Computed values

MS-PBEl gives the (110) surface plane of Ag-Sn compound Ag4Sn (I4/m) (13.8 Å film) (remark: doubtful: it includes the strain energy of another functional's geometry) a surface formation energy of 0.89 J m-2. r²SCAN predicts that a neutral Se monovacancy (site 1 of 4) in RbCrSnSe4 (rubidium chromium tin selenide) (Pm) (28-atom cell, from the pure elements) (remark: doubtful: the cells may differ in a second way, such as a distortion that only some of them made, so their differences needn't come from the stated change) has an E_form of 1.69 eV. GAM gives the (101) surface of Tl2SeBr6 (I4/m) (11.8 Å film) (remark: doubtful: it includes the strain energy of another functional's geometry) a surface formation energy of 0.06 J m-2. r²SCAN predicts that the (0001) surface of Mg2PdAl (P63/mmc) (4.3 Å film) has an avg. NN distance rNN of 2.641 Å, a film thickness measured between the outermost atomic centers of 2.748 Å and a smallest interatomic separation of 2.533 Å. LDA gives a neutral Hf self-interstitial in Hf2NbS3Te3 (P3m1) (36-atom cell, from the pure elements) (remark: doubtful: it includes the strain energy of another functional's geometry) an E_form of -2.04 eV. r²SCAN gives the (0001) surface of Sn (P63/mmc) (3.8 Å film, hydrogen-capped) a calculated electronic band gap of 0.89 eV. Experimentally, bulk Sn (α (gray tin)) has a band gap of 0.0 eV. BLYP gives the (010) surface plane of NbCo2B2 (niobium cobalt boride) (Cmc2_1) (19.0 Å film) a work function of 3.86 eV. HSE predicts that the Ca-Cu-Zn-Ga compound Ca2Cu3ZnGa4 (P-4m2) has a near-Fermi-level density of states (DOS, window half-width ≈ 0.4 eV) of 0.360 states/eV per atom. r²SCAN+SOC gives Sb at the Sn position in Y-Sc-Pd-Sn compound YScPd4Sn2 (R-3m) (1 in 8) (remark: doubtful: it includes the strain energy of another functional's geometry) a substitution energy E_sub of -0.05 eV. HSE06@PBE predicts that a neutral Te vacancy (site 2 of 5) in a sheet of BiSb3SeTe5 (20-atom cell) (remark: doubtful) has a CBM depth below vacuum of 4.16 eV. GGA-PBEsol gives LaYSc2Zn2In2 (P-4m2) a near-Fermi-level density of states (DOS, window half-width ≈ 0.4 eV) of 0.806 states/eV per atom, a G_VRH of 28.12 GPa, a Young's modulus (Voigt–Reuss–Hill average) of 73.78 GPa, a highest zone-center phonon frequency of the computed cell of 204.4 cm-1, a ν (Hill average) of 0.312 and a speed of sound (longitudinal, polycrystalline) of 4.110 km/s. HSE gives a neutral Sc monovacancy (site 5 of 5) in Mg-Sc-Hf compound MgSc14Hf (P4/mmm) (32-atom cell, from the pure elements) (remark: doubtful: it includes the strain energy of another functional's geometry) an E_form of 1.81 eV. MACE-MPA-0 (machine-learned potential) gives ordered ZnSnP1.5As0.5 (C2) a compression modulus of 69 GPa. HSE gives AgGaPtO4 (silver gallium platinum oxide) (Imma) a calculated largest Eg near the Fermi energy of 2.300 eV and a calculated highest occupied to lowest unoccupied eigenvalue gap of 2.300 eV. r²SCAN gives the (100) surface of LaIr2GeP (P4/nmm) (4.1 Å film) a work function of 3.85 eV. GGA-PBEsol predicts that Ag2Cu3AuI8 (C2) has a mean atomic volume of 31.2 Å3/atom. TM predicts that a neutral Pd antisite on the In site in Pd-Cu-In compound PdCu2In (P4/mmm) (32-atom cell) has a near-Fermi-level density of states (DOS, window half-width ≈ 0.4 eV) of 0.342 states/eV per atom. GAM gives a neutral Sn antisite on the Pd site (site 2 of 3) in Ca-Pd-Ga-Sn compound Ca2Pd4Ga3Sn (P-4m2) (30-atom cell, from the pure elements) (remark: doubtful: it includes the strain energy of another functional's geometry) an E_form of 1.52 eV. optB88-vdW predicts that a neutral As antisite on the Pd site (site 2 of 3) in ordered LaPd2As1.5P0.5 (P-4m2) (40-atom cell) has a near-Fermi-level density of states (DOS, window half-width ≈ 0.4 eV) of 0.349 states/eV per atom. r²SCAN+rVV10 predicts that Sn at the In position in Pd2InS3 (palladium indium sulfide) (P-3m1) (1 in 6) has a near-Fermi-level density of states (DOS, window half-width ≈ 0.4 eV) of 0.419 states/eV per atom. HSE predicts that a neutral O monovacancy (next to 1 Cd and 5 Zn) in CdZn5O6 (cadmium zinc oxide) (C2/m) (24-atom cell) has a calculated largest Eg near the Fermi energy of 1.456 eV and a calculated highest occupied to lowest unoccupied eigenvalue gap of 1.456 eV. r²SCAN predicts that the (001) surface plane of BaSO4 (Pnma) (3.6 Å film) has a surface formation energy of 0.42 J m-2. PBEsol+U predicts that LiCu3Cl4 (I-42m) has a hole effective mass (harmonic mean over directions) of 1.194 m_0. HSE predicts that the (100) surface plane of NaLi2CrO4 (sodium lithium chromium oxide) (I-42m) (12.5 Å film) has a total magnetic moment per atom of 0.12 μB/atom.